Ge7C (P3m1, no. 156); revTPSS; density of states within about 0.2 eV of the Fermi level 0.079 states/eV per atom
PdPtNi6 (P4/mmm); DFT-PBEsol; density of states within about 0.2 eV of the Fermi level 1.577 states/eV per atom; spin polarisation near the Fermi level -68.58 %; largest spin moment on one atom 0.771 μB
Sr2TiRuO6 (P4/mmm, no. 123), at 3 GPa; TPSS; density of states within about 0.2 eV of the Fermi level 0.307 states/eV per atom; spin polarisation near the Fermi level 21.71 %; largest spin moment on one atom 0.784 μB
TiNbN2 (P4/mmm, no. 123), +4.5% shear strain between [110] and [001]; DFT-PBEsol; density of states within about 0.2 eV of the Fermi level 0.460 states/eV per atom; mean Fermi velocity 7.653 10⁵ m/s; energy relative to the unstrained cell 8.936 meV/atom; shear stress 5.981 GPa
ZrTi3Si2Ge2 (Pm, no. 6); LAK; density of states within about 0.2 eV of the Fermi level 0.270 states/eV per atom
ZnGeTe2 (P4/mmm, no. 123), on the lattice of ZnCdTe2; DFT-r2SCAN; density of states within about 0.2 eV of the Fermi level 0.217 states/eV per atom; mean Fermi velocity 5.865 10⁵ m/s
TiC (P63/mmc, no. 194), +1% biaxial strain in the (10-10) plane; DFT-PBE; density of states within about 0.2 eV of the Fermi level 0.119 states/eV per atom
Bi2O2Te (I4/mmm, no. 139); DFT (LDA); density of states within about 0.2 eV of the Fermi level 0.044 states/eV per atom